According to PET-OMAD-S (machine-learned potential), YInGaAlN$_{4}$ (Pm) has an E$_{form}$ of -0.84 eV atom⁻¹. At the r²SCAN level, K$_{3}$RbBeSb$_{2}$ (R3m) shows an E$_{form}$ of -0.49 eV atom⁻¹. At the r2SCAN+SOC level, Cd$_{5}$ZnTe$_{4}$Se$_{2}$ (Cm) (remark: doubtful: it includes the strain energy of another functional's geometry) shows an E$_{form}$ of -0.61 eV atom⁻¹. According to HSE06, RbInBr$_{6}$ (P1) has an E$_{form}$ of -1.04 eV atom⁻¹. At the HSE06 level, ScAgCuSn (F$\bar{4}$3m) shows an E$_{form}$ of -0.31 eV atom⁻¹. According to rev-vdW-DF2, Al$_{6}$NP$_{5}$ (P3m1) (remark: doubtful: it includes the strain energy of another functional's geometry) has an E$_{form}$ of -0.64 eV atom⁻¹. According to r²SCAN, Nb$_{2}$IrAl$_{3}$ (P6$_{3}$/mmc) has an E$_{form}$ of -0.71 eV atom⁻¹. According to HSE06, Ta$_{2}$Al$_{3}$In (Fmmm) has an E$_{form}$ of 0.05 eV atom⁻¹.